Simulation summary

Within r2SCAN+rVV10, the reaction SbH2* → SbH* + H* (decomposition of an adsorbed fragment; the group's H moves to a surface Si atom that is three or more bonds from its site, and its Sb atom bonds to a surface Si atom that is bonded to its site) at the two atoms of one dimer (Si-SbH2 and Si-H) on otherwise bare Si(001)-(2×1) (slab model with a 2.36 nm² lateral cell) (remark: not checked against measurements; a bare dimer is flat rather than buckled in some state) is found to have a reaction energy (ΔE_rxn) of -0.36 eV and a best-site reaction energy to the product, among the sites sampled of -1.37 eV.
CH3CH2CH2C(ads) → CH3CH2CHC(ads) + H(ads) on the Rh(100) surface was studied in r2SCAN+rVV10//rev-vdW-DF2 (remark: not checked against measurements), where its ΔEr (each adsorbed species calculated separately) equals -0.06 eV.
the reaction Ir(C2H4)2(Cp)* → Ir(C2H4)(Cp)* + C2H4* on Ir(211) precovered with 4.4 CO per nm² (slab area 1.82 × 10⁻¹⁴ cm² per cell) was studied in RPBE//rev-vdW-DF2 (remark: this method puts whole depositions too far uphill; an adsorbate's ring lies on the surface, and has nearly left its metal), where its ΔEr (each adsorbed species calculated separately) equals -1.26 eV.
Within HSE06-D3(BJ)//r2SCAN+rVV10, the etch step (*N)(*O)2Si(NH2) + HF(g) → (*O)2SiF(NH2) + *NH (HF breaking the Si-N back bond) on amorphous Si2N2O surface with 1.7 NH2/nm², 3.4 OH/nm² and 3.4 NH/nm² (site: Si, initial bonds: O 1.63 Å, O 1.64 Å, N 1.71 Å, N 1.72 Å, bond broken: 1.72 Å, cell area: 1.18 nm²) (remark: not checked against measurements; its edge-sharing tetrahedra may be unusually reactive; one patch of a glass that a learned potential made; one site of one small amorphous model; the surface is metastable, as it has a lower form) is found to have a product energy relative to the separated reactants of -0.49 eV.
Within optB88-vdW//rev-vdW-DF2, the reaction AlH3(N(CH3)3)* → AlH3* + N(CH3)3* on Al/Cu-terminated θ-CuAl2(101) (remark: this method puts whole depositions too far uphill; a bond is so stretched that an adsorbate may be little more than its pieces) is found to have a ΔEr (each adsorbed species calculated separately) of -0.05 eV.
Within rev-vdW-DF2, the dissociation of adsorbed Ta(CH3)(NH)Cl2 to adsorbed Ta(CH3)Cl2 and NH on N-terminated ε-TaN(10-11) (remark: this method puts whole depositions too far uphill) is found to have a ΔEr (each adsorbed species calculated separately) of 0.09 eV.
the reaction Pt(CH3)3(Cp)* → Pt(CH3)2(Cp)* + CH3* on Pt(111) was studied in rev-vdW-DF2 (remark: this method puts whole depositions too far uphill; an adsorbate's ring lies on the surface, and has nearly left its metal), where its ΔEr (each adsorbed species calculated separately) equals -2.21 eV.
The etch step H(g) → H (on its neighbour Ge), with the surface's Ge-Ge parted (the first reaction of H• near the Ge-Ge back bond of (*Ge)2(*GeH)GeH) on Ge(100)-(2×1) surface with every surface dimer terminated by one H per atom (periodic surface cell, 1.28 nm² in area) was studied in HSE06-D3(BJ)//r2SCAN+rVV10 (remark: not checked against measurements), where its reaction energy relative to the separated reactants equals -0.94 eV.
The reaction F* + H* → HF(g) (recombinative desorption) at facing atoms of two dimer rows (Ge-F and Ge-H) on otherwise bare Si(001)-(2×1) (slab model with a 2.36 nm² lateral cell) was studied in r2SCAN+rVV10 (remark: not checked against measurements; a state with two lone dangling bonds may have a lower, spin-polarized form), where its energy change of reaction, final state = separated products equals 1.49 eV, its ΔEr to the adsorbed product state, prior to desorption equals 1.15 eV and its desorption energy E_des (gaseous product) equals 0.34 eV.
Within rev-vdW-DF2//r2SCAN+rVV10, the etch step (*N)2(*NH)SiF + F2(g) → (*N)2SiF2···*NHF (F2 adding across the Si-N back bond (to *NH)) on amorphous Si3N4 with 4.3 F and 4.3 NH per nm² (at the Si that starts bonded to F at 1.59, N at 1.69, N at 1.80 and N at 1.84 Å, 1.16 nm² cell) (remark: not checked against measurements; one patch of a glass that a learned potential made; one site of one small amorphous model; the surface is metastable, as it has a lower form) is found to have an E(product) − E(separated reactants) at the best site found of -2.09 eV.
Al(CH3CH(CH2)CH3)Br2* -> AlBr2* + CH3CH(CH2)CH3* on D023-ZrAl3(110), Al terminated was studied in r2SCAN+rVV10//rev-vdW-DF2 (remark: this method puts whole depositions too far uphill), where its ΔEr (each adsorbed species calculated separately) equals 0.29 eV.
Within r2SCAN+rVV10//rev-vdW-DF2, BH3(ad) → BH2(ad) + H(ad) on Cp/Mo(110) (Cp precoverage 2.3 × 10¹⁴ cm⁻²) (slab area 1.75 × 10⁻¹⁴ cm² per cell) (remark: not checked against measurements) is found to have a ΔEr (each adsorbed species calculated separately) of -0.22 eV.
Within rev-vdW-DF2, the reaction CH3CH2OH* → CH3CH2O* + H* on Ru(0001) precovered with 2.9 CH2CHCH2 per nm² (1.02 nm² cell) (remark: not checked against measurements) is found to have a ΔEr (each adsorbed species calculated separately) of -0.75 eV.
cyclo[CCHCHCHCH]_ads → cyclo[CCCHCHCH]_ads + H_ads at the Si/Ti-terminated Ti5Si3(0001) surface was studied in optB88-vdW//rev-vdW-DF2 (remark: not checked against measurements; the program warned about an electronic state), where its ΔEr (each adsorbed species calculated separately) equals -1.61 eV.
Within optB88-vdW//rev-vdW-DF2, the dissociation step Mo(NH2)(PF3)5(ad) → Mo(PF3)5(ad) + NH2(ad) on β-Mo2N(001) with mixed Mo/N termination (remark: this method puts whole depositions too far uphill) is found to have a ΔEr (each adsorbed species calculated separately) of -1.33 eV.
Within rev-vdW-DF2//r2SCAN+rVV10, the reaction C2H5* + H* → C2H6(g) (recombinative desorption) at two bonded surface atoms (Ga-C2H5 and Sb-H) on GaSb (110) surface, otherwise clean (slab model with a 1.58 nm² lateral cell) (remark: not checked against measurements) is found to have an energy change of reaction, final state = separated products of -0.44 eV, a ΔEr to the adsorbed product state, prior to desorption of -0.65 eV and a desorption energy E_des (gaseous product) of 0.20 eV.
Within RPBE//rev-vdW-DF2, *CH3N(CH3)CH2CHNCH → *N(CH3)2 + *CH2CHNCH on the Al-terminated (100) facet of NiAl (remark: not checked against measurements) is found to have a ΔEr (each adsorbed species calculated separately) of -0.78 eV.
Within optB88-vdW//rev-vdW-DF2, cyclo[CH(CH2CH3)CH2CH2CH2CH2]_ads → cyclo[C(CH2CH3)CH2CH2CH2CH2]_ads + H_ads at the Al/Ru-terminated RuAl(110) surface (remark: not checked against measurements) is found to have a ΔEr (each adsorbed species calculated separately) of 0.41 eV.
The reaction O-H* + In(acac)3 → O-In(acac)2* + Hacac (first ligand exchange) on hydroxylated wurtzite ZnO(0001), with 5.6 bridging OH per nm² (1.08 nm² cell) was studied in rev-vdW-DF2//r2SCAN+rVV10 (remark: not checked against measurements; the polar slab has an unscreened field), where its energy change on going from the separated reactants to the separated products equals -0.54 eV, its ΔE_rxn from the separated reactants to the separated products, at the most favourable site found equals -0.73 eV, its reaction energy excluding product desorption (separated reactants to adsorbed products) equals -1.47 eV and its desorption energy E_des (gaseous product) equals 0.93 eV.
Within PBE0-D3(BJ) on r2SCAN+rVV10 geometries, the reaction Ge-Se + HF → Ge-F + H-Se of one molecule with one Ge-Se bond in GeSe2 glass (one typical bond, r = 2.37 Å, θ(Ge–Se–Ge) = 98°, nearest neighbors of attacked Ge: 4 Se, of leaving Se: 2 Ge) (remark: the same calculation in r2SCAN+rVV10 missed its lab check on reaction energies; a learned potential made the glass) is found to have a product-state energy with the free molecule plus empty glass as the zero of energy (negative = more stable) of 0.25 eV.
the surface reaction HCl(a) → Cl(a) + H(a) over Al-terminated Al3Ti(110) precovered by Cl at 11.4 per nm² (slab area 1.4 × 10⁻¹⁴ cm² per cell) was studied in rev-vdW-DF2 (remark: not checked against measurements; the surface itself rearranges; the layer rearranges into a lower form than its reference; an adsorbed state may be short-lived; the layer has a lower arrangement that the search missed; may include a further rebuilding of the surface), where its ΔEr (each adsorbed species calculated separately) equals -0.73 eV.
the reaction AlH2(N(CH3)2)* → AlH(N(CH3)2)* + H* on Al/Cu-terminated η2-CuAl(001) (axes b < c < a) was studied in optB88-vdW//rev-vdW-DF2 (remark: this method puts whole depositions too far uphill), where its ΔEr (each adsorbed species calculated separately) equals 0.13 eV.
Within optB88-vdW//rev-vdW-DF2, the reaction Ru(Me-amd)2(CO)2* + H* → Ru(Me-amd)(CO)2* + HMe-amd* on Ru/Si-terminated CsCl-type RuSi(110) (HMe-amd: N,N'-dimethylacetamidine, Me-amd: N,N'-dimethylacetamidinate) (remark: this method puts whole depositions too far uphill) is found to have a ΔEr (each adsorbed species calculated separately) of -2.18 eV.
SiH2I2(ads) → SiH2I(ads) + I(ads) on CoSi2(111) (Si termination, Co precoverage 5.4 nm⁻²) (slab area 1.12 × 10⁻¹⁴ cm² per cell) was studied in optB88-vdW//rev-vdW-DF2 (remark: not checked against measurements; an adsorbed state may be short-lived; it may split as it lands), where its ΔEr (each adsorbed species calculated separately) equals -1.22 eV.
Within rev-vdW-DF2, the reaction H2* → 2 H* on Si-terminated IrSi(011) (axes b < a < c) precovered with 7.6 Si per nm² (slab area 1.57 × 10⁻¹⁴ cm² per cell) (remark: not checked against measurements) is found to have a ΔEr (each adsorbed species calculated separately) of -0.91 eV.
Within RPBE//rev-vdW-DF2, the surface step MoI2* + H* → MoI* + HI* on the Mo/Si-terminated (110) surface of tetragonal MoSi2 (remark: this method puts whole depositions too far uphill) is found to have a ΔEr (each adsorbed species calculated separately) of 1.75 eV.
The reaction Nb-O + CH3OH → Nb-OCH3 + H-O of one molecule with one Nb-O bond in Nb2O5 glass (one typical bond, r = 2.05 Å, θ(Nb–O–Nb) = 110°, nearest neighbors of attacked Nb: 7 O, of leaving O: 2 Nb) was studied in PBE0-D3(BJ) on r2SCAN+rVV10 geometries (remark: the same calculation in r2SCAN+rVV10 missed its lab check on reaction energies; a learned potential made the glass; other bonds change too; the search is unsure in glasses with a metal; the attacked bond doesn't fully break), where its product-state energy with the free molecule plus empty glass as the zero of energy (negative = more stable) equals 0.36 eV.
The etch step (*O)3Si(CH3) + Cl(g) → (*O)3Si(CH2•) + HCl(g) (Cl• taking H) on α-cristobalite SiO2(101) with 4.9 single silanols per nm² (1.63 nm² cell) was studied in r2SCAN+rVV10 (remark: not checked against measurements; the product is barely a minimum; without the halogen atom's spin-orbit coupling), where its final-state energy relative to the separated reactants (products still adsorbed) equals -0.37 eV.
Within r2SCAN on r2SCAN+rVV10 geometries, the reaction P-O + CH3OH → P-OCH3 + H-O of one molecule with one P-O bond in borophosphosilicate glass (Si28B6P4O75, B:P:Si = 3:2:14) (attack on the P of one PO4 unit, at a 1.57 Å bond selected for a low-lying product, leaving O shared by 1 P and 1 Si at an angle of 151°) (remark: the same calculation in r2SCAN+rVV10 missed its lab check on reaction energies; the glass is a bond-switching model) is found to have a product-state energy with the free molecule plus empty glass as the zero of energy (negative = more stable) of -0.44 eV.
the dissociation of adsorbed SiFI3 into adsorbed SiI3 and F on Si/Ti-terminated C54 TiSi2(131) (a < b < c setting) was studied in RPBE//rev-vdW-DF2 (remark: not checked against measurements; an adsorbate has partly split; close to its periodic image, so may depend on the cell's size), where its ΔEr (each adsorbed species calculated separately) equals -1.16 eV.
Within rev-vdW-DF2 on r2SCAN+rVV10 geometries, the reaction La-O + HCl → La-Cl + H-O of one molecule with one La-O bond in amorphous La2Si2O7 (at one 2.51 Å bond picked as typical, with the attacked La bonded to 7 O, and the leaving O to 1 Si and 2 La at angles of 97° and 136° to the bond) (remark: the same calculation in r2SCAN+rVV10 missed its lab check on reaction energies; a learned potential made the glass; other bonds change too; the search is unsure in glasses with a metal; the molecule falls apart with no barrier; the attacked bond doesn't fully break; includes a lasting rearrangement of the glass) is found to have a product-state energy with the free molecule plus empty glass as the zero of energy (negative = more stable) of 0.34 eV.
the reaction Hf(CH3O)(MeCp)2(NH)* → Hf(CH3OH)(MeCp)2N* on Hf/N-terminated HfN(100) was studied in optB88-vdW//rev-vdW-DF2 (remark: this method puts whole depositions too far uphill), where its ΔEr (each adsorbed species calculated separately) equals 1.86 eV.